DFT results

| crystal | space group | functional | D_calc [g/cm³] |
|---|---|---|---|
| Na2TcF6 | P-3m1 | r²SCAN | 3.71 |